Q: What does PET-OMAD-S (machine-learned potential) give for monoclinic ordered In0.25Al0.25Ga0.5As0.5Sb0.5 in Pm?
A: The cell volume per atom is 27.0 Å³/atom.